HSE06-D3(BJ)//r2SCAN+rVV10 predicts that the reaction O-Hf(C5H5)(NMe2)2* + NH3 → O-Hf(C5H5)(NH2)(NMe2)* + HNMe2 (co-reactant's ligand exchange; following O-H* + HfCp(NMe2)3 → O-Hf(C5H5)(NMe2)2* + HNMe2; the grafted Hf is bonded to one O of the surface) on SiO<sub>2</sub>(101) surface (α-cristobalite) bearing 4.9 OH/nm² as single silanols (1.63 nm² cell) (remark: not checked against measurements) has an adsorption energy before reaction (negative if bound) of -0.73 eV and an energy of reaction from isolated reactants to isolated products, at the best site identified of -0.07 eV.
rev-vdW-DF2//r2SCAN+rVV10 predicts that the etch step (*Si)2(*SiCl)SiCl + Cl(g) → (*Si)(*SiCl)SiCl2 + *Si• (Cl• breaking the Si-Si back bond) on Si(100)-(2×1), with one Cl on each dimer atom (1.18 nm² cell) (remark: not checked against measurements; without the halogen atom's spin-orbit coupling) has an adsorption energy before reaction (negative if bound) of -0.40 eV.